Calculated properties

PW6B95-D3(BJ)//ωB97X-D3(BJ) run on gas-phase abstraction Ti(N(CH3)2)3Cp + H → Ti(CH3NCH2)(N(CH3)2)2Cp + H2 (remark: the same calculation in ωB97M-V missed its lab check on transition metals' reaction enthalpies) finished: enthalpy change of the reaction at 298 K = -102.7 kJ mol⁻¹
optB88-vdW//PBE0-D3(BJ) run on gas-phase reaction Al(N(CH3)2)2Cp → AlCp + CH3N(CH3)N(CH3)CH3 (remark: not checked against measurements) finished: reaction enthalpy Δ_rH at T = 298 K = 249.2 kJ mol⁻¹
ωB97M(2)//PBE0-D3(BJ) run on gas-phase reaction SiMe4 + HF → SiMe3F + CH4 finished: reaction enthalpy ΔH_r at T = 298 K = -152.4 kJ mol⁻¹
ωB97M-V//ωB97X-D3(BJ) run on the gas-phase abstraction MoF5 + H → MoF4 + HF (remark: this method missed its lab check on transition metals' reaction enthalpies) finished: enthalpy change of the reaction at 298 K = -181.2 kJ mol⁻¹, free enthalpy of reaction Δ_rG at 100 °C and 1 bar = -195.9 kJ mol⁻¹, free enthalpy of reaction Δ_rG at 200 °C and 1 bar = -199.3 kJ mol⁻¹, free enthalpy of reaction Δ_rG at 300 °C and 1 bar = -202.6 kJ mol⁻¹, free enthalpy of reaction Δ_rG at 400 °C and 1 bar = -205.5 kJ mol⁻¹
ωB97M-V//PBE0-D3(BJ) run on gas-phase reaction BBr3 → BBr2 + Br (remark: not checked against measurements) finished: reaction enthalpy Δ_rH at T = 298 K = 410.6 kJ mol⁻¹
PBE0-D3(BJ)//ωB97X-D3(BJ) run on the gas-phase insertion SnCl4 + SiCl2 → Sn(SiCl3)Cl3 finished: enthalpy change of the reaction at 298 K = -197.8 kJ mol⁻¹
ωB97M-V//PBE0-D3(BJ) run on gas-phase reaction SiF2(CH3)2 → SiF2CH3 + CH3 finished: reaction enthalpy Δ_rH at T = 298 K = 417.3 kJ mol⁻¹
CCSD(T)//ωB97X-D3(BJ) run on exchange reaction NbCl₅(g) + SiH(CH₃)₃(g) → NbHCl₄(g) + SiCl(CH₃)₃(g) (remark: not checked against measurements) finished: enthalpy change of the reaction at 298 K = -11.6 kJ mol⁻¹
RPBE//PBE0-D3(BJ) run on gas-phase reaction Al(dmap)I2 → Al(CH3N(CH2)CH2CH(CH3)O)I + HI, dmap: 1-dimethylamino-2-propoxide (remark: not checked against measurements) finished: reaction enthalpy Δ_rH at T = 298 K = 224.8 kJ mol⁻¹
r²SCAN-D4//PBE0-D3(BJ) run on gas-phase reaction MoO2Cl → MoOCl + O (remark: not checked against measurements) finished: reaction enthalpy Δ_rH at T = 298 K = 630.1 kJ mol⁻¹
r²SCAN-D4//PBE0-D3(BJ) run on gas-phase reaction Sn(OiPr)2 → SnH(OiPr) + Me2CO (remark: not checked against measurements) finished: reaction enthalpy ΔH_r at T = 298 K = 142.1 kJ mol⁻¹
CCSD(T)//PBE0-D3(BJ) run on gas-phase reaction BH2(NiPr2) → BH3 + iPrN=CMe2 (remark: not checked against measurements) finished: reaction enthalpy ΔH_r at T = 298 K = 227.3 kJ mol⁻¹
ωB97M-V//PBE0-D3(BJ) run on gas-phase reaction ZnH(tBu) → ZnH2 + Me2C=CH2 (remark: not checked against measurements) finished: reaction enthalpy ΔH_r at T = 298 K = 67.3 kJ mol⁻¹, reaction Gibbs free energy at 298 K and 1 bar = 23 kJ mol⁻¹, reaction Gibbs free energy at 500 K and 1 bar = -7 kJ mol⁻¹, reaction Gibbs free energy at 700 K and 1 bar = -36 kJ mol⁻¹
r²SCAN-D4//PBE0-D3(BJ) run on gas-phase reaction AlH2(dmap) → AlH(CH3N(CH2)CH2CH(CH3)O) + H2, dmap: 1-dimethylamino-2-propoxide (remark: the same calculation in ωB97M-V missed its lab check) finished: reaction enthalpy Δ_rH at T = 298 K = 115.0 kJ mol⁻¹
ωB97M-V//PBE0-D3(BJ) in PySCF run on the gas-phase reaction BH2(tBu) → BH3 + Me2C=CH2 (remark: not checked against measurements) finished: reaction enthalpy ΔH_r at T = 298 K = 114.5 kJ mol⁻¹
rev-vdW-DF2//PBE0-D3(BJ) run on gas-phase reaction Ta((CH3)3CN)(N(CH3)2)3 → Ta((CH3)3CN)(CH3NCH2)(N(CH3)2) + HN(CH3)2 (remark: not checked against measurements) finished: reaction enthalpy Δ_rH at T = 298 K = 252.7 kJ mol⁻¹
optB88-vdW//PBE0-D3(BJ) run on the gas-phase reaction ZrCpCl3 → ZrCpCl2 + Cl (remark: not checked against measurements) finished: reaction enthalpy Δ_rH at T = 298 K = 463.1 kJ mol⁻¹
ωB97M-V//PBE0-D3(BJ) run on gas-phase reaction InMe2Et → InHMe2 + C2H4 (remark: not checked against measurements) finished: reaction enthalpy ΔH_r at T = 298 K = 97.1 kJ mol⁻¹, reaction Gibbs free energy at 298 K and 1 bar = 59 kJ mol⁻¹, reaction Gibbs free energy at 500 K and 1 bar = 31 kJ mol⁻¹, reaction Gibbs free energy at 700 K and 1 bar = 3 kJ mol⁻¹
PBE0-D3(BJ) run on gas-phase reaction Ga(OtBu)3 + H2O → Ga(OH)(OtBu)2 + tBuOH (remark: not checked against measurements) finished: reaction enthalpy ΔH_r at T = 298 K = 4.6 kJ mol⁻¹, molar reaction entropy Δ_rS_m at 298 K and 1 bar = 46 J/(mol K)
ωB97M(2)//PBE0-D3(BJ) run on gas-phase reaction SnEt4 + H2S → SnEt3(SH) + C2H6 (remark: not checked against measurements) finished: reaction enthalpy ΔH_r at T = 298 K = -95.8 kJ mol⁻¹
ωB97M-V//ωB97X-D3(BJ) run on gas-phase reaction In(CH₃)₃ + N₂H₄ → In(NH₂NH)(CH₃)₂ + CH₄ finished: enthalpy change of the reaction at 298 K = -44.8 kJ mol⁻¹, free enthalpy of reaction Δ_rG at 100 °C and 1 bar = -33.6 kJ mol⁻¹, free enthalpy of reaction Δ_rG at 200 °C and 1 bar = -30.7 kJ mol⁻¹, free enthalpy of reaction Δ_rG at 300 °C and 1 bar = -28.0 kJ mol⁻¹, free enthalpy of reaction Δ_rG at 400 °C and 1 bar = -25.2 kJ mol⁻¹
r²SCAN-D4//PBE0-D3(BJ) run on the gas-phase reaction Co(acac)2 → Co(acac) + acac, acac: acetylacetonate (remark: not checked against measurements) finished: reaction enthalpy Δ_rH at T = 298 K = 434.1 kJ mol⁻¹
PW6B95-D3(BJ)//ωB97X-D3(BJ) run on gas-phase reaction between MoOCl₄ and SiF₂ yielding the insertion product MoO(SiClF₂)Cl₃ (remark: the same calculation in ωB97M-V missed its lab check on transition metals' reaction enthalpies) finished: enthalpy change of the reaction at 298 K = -193.1 kJ mol⁻¹
PBE0-D3(BJ) run on gas-phase reaction CH3C(O)CHCCH2 → CH3CO + CH2CCH (remark: not checked against measurements) finished: reaction enthalpy Δ_rH at T = 298 K = 319.2 kJ mol⁻¹, ΔrS at 298 K, 1 bar = 184 J/(mol K)